compound & system & method & remark & result \\
\hline
β-phase PbF$_{2}$(111) & reaction Pb(acac)* + F* → Pb vacancy + PbF(acac)(g) at a top Pb atom (originally bonded to 7 F), 1.35 nm² cell & rev-vdW-DF2//r²SCAN+rVV10 & not checked against measurements; the vacancy's form may be peculiar to r2SCAN+rVV10 & energy change on desorption of the etch product 2.58 eV \\
the aqueous cleavage of the Si-N bond of SiF3-NHSiH3 (a cluster model of silicon nitride) by F⁻ with NH4⁺ & 3 further explicit waters, etchant at 1 mol/L, its parts already together, associative path & LC-ωPBE-D3(BJ)/SMD//B3LYP-D4 & this method missed its lab check & ΔG(separated reactants → reactant complex) at 25 °C 18.6 kJ mol⁻¹; Gibbs energy of activation Δ‡G for TS1 measured from the isolated reactants (formation of the Si-F bond, 25 °C) 20.7 kJ mol⁻¹; free energy of intermediate 1 (adduct) at 25 °C with respect to the separated reactants -28.9 kJ mol⁻¹; Gibbs free energy of the second intermediate (adduct) relative to the separated reactants at 25 °C 7.1 kJ mol⁻¹; ΔG(separated reactants → H-transfer TS3) at 25 °C 5.1 kJ mol⁻¹; ΔG(INT3, adduct) vs. separated reactants at 25 °C -26.2 kJ mol⁻¹ \\